Computed values

- CaLaO2(O2) [Cm]: HSE06 theoretical band gap 1.57 eV
- ordered ZnGe0.5Si0.5P2 [I-4, no. 82]: HSE06 theoretical band gap 1.88 eV